DFT results

PBE predicts that a (100) slab of ordered Si1.5Ge0.5C (I-4m2) (4.9 Å thin film) (remark: doubtful: it includes the strain energy of another functional's geometry) has a surface energy per unit area of 1.37 J/m2.